Simulation summary

1. tetragonal Ca₂ZnBiN (P4/mmm, #123): r²SCAN Zn quadrupolar coupling magnitude 39.4 MHz, highest NQR transition frequency for Zn 11.8 MHz, Vzz at the Bi nucleus -25.1 ×10²¹ V/m², EFG asymmetry parameter η at the Bi site 0.00, Bi quadrupolar coupling magnitude 256 MHz, highest NQR transition frequency for Bi 42.7 MHz
2. trigonal La₂Au₆Ga (P-3m1, #164): r²SCAN Ga quadrupolar coupling magnitude 5.34 MHz, highest NQR transition frequency for Ga 2.67 MHz
3. hexagonal LiZnSb: r²SCAN Zn quadrupolar coupling magnitude 2.40 MHz, highest NQR transition frequency for Zn 0.720 MHz, Vzz at the Sb nucleus 2.51 ×10²¹ V/m², EFG asymmetry parameter η at the Sb site 0.00, Sb quadrupolar coupling magnitude 32.9 MHz, highest NQR transition frequency for Sb 9.88 MHz
4. orthorhombic TiCoCu (Cmcm, #63): r²SCAN Co quadrupolar coupling magnitude 36.4 MHz, highest NQR transition frequency for Co 7.71 MHz, Vzz at the Cu nucleus 0.44 ×10²¹ V/m², EFG asymmetry parameter η at the Cu site 0.57, Cu quadrupolar coupling magnitude 2.33 MHz, highest NQR transition frequency for Cu 1.22 MHz
5. hexagonal Ti₂PdAuAl₂ (P-6m2, #187): r²SCAN Pd quadrupolar coupling magnitude 91.0 MHz, highest NQR transition frequency for Pd 27.3 MHz
6. tetragonal CaMnSb₂ (P4/nmm, #129): r2SCAN+rVV10 Mn quadrupolar coupling magnitude 10.5 MHz, highest NQR transition frequency for Mn 3.14 MHz
7. tetragonal NbCuGa (I4/mmm, #139): r²SCAN Cu quadrupolar coupling magnitude 10.6 MHz, highest NQR transition frequency for Cu 5.37 MHz, Vzz at the Ga nucleus 1.36 ×10²¹ V/m², EFG asymmetry parameter η at the Ga site 0.00, Ga quadrupolar coupling magnitude 5.62 MHz, highest NQR transition frequency for Ga 2.81 MHz
8. BaCdSbH (P4/nmm): r2SCAN+rVV10 H quadrupolar coupling magnitude 0.0056 MHz, highest NQR transition frequency for H 0.0042 MHz
9. KSrNb2O6F (Immm): r²SCAN Nb quadrupolar coupling magnitude 47.2 MHz, highest NQR transition frequency for Nb 7.84 MHz, Vzz at the F nucleus 3.13 ×10²¹ V/m², EFG asymmetry parameter η at the F site 0.01
10. Y6Zn2S (P21/c): r²SCAN S quadrupolar coupling magnitude 1.59 MHz, highest NQR transition frequency for S 0.844 MHz
11. hexagonal Ca₅LaIn₃ (P6₃/mcm, #193): r²SCAN In quadrupolar coupling magnitude 104 MHz, highest NQR transition frequency for In 16.2 MHz
12. tetragonal LaMg₂Sb₂ (I4/mmm, #139): r2SCAN+rVV10 Mg quadrupolar coupling magnitude 0.954 MHz, highest NQR transition frequency for Mg 0.286 MHz, Vzz at the Sb nucleus 10.1 ×10²¹ V/m², EFG asymmetry parameter η at the Sb site 0.00, Sb quadrupolar coupling magnitude 132 MHz, highest NQR transition frequency for Sb 39.6 MHz
13. tetragonal CaNi₂RhB (P4/mmm, #123): r²SCAN B quadrupolar coupling magnitude 0.133 MHz, highest NQR transition frequency for B 0.066 MHz
14. MgMnPt2 (Cmmm): r²SCAN Mn quadrupolar coupling magnitude 17.3 MHz, highest NQR transition frequency for Mn 5.19 MHz
15. monoclinic Nb₂BeGe (P2₁/m, #11): r²SCAN Ge quadrupolar coupling magnitude 6.35 MHz, highest NQR transition frequency for Ge 1.04 MHz
16. tetragonal Rb₂NbCl₅F (I4mm, #107): r2SCAN+rVV10 Nb quadrupolar coupling magnitude 29.3 MHz, highest NQR transition frequency for Nb 4.88 MHz, Vzz at the F nucleus 2.04 ×10²¹ V/m², EFG asymmetry parameter η at the F site 0.00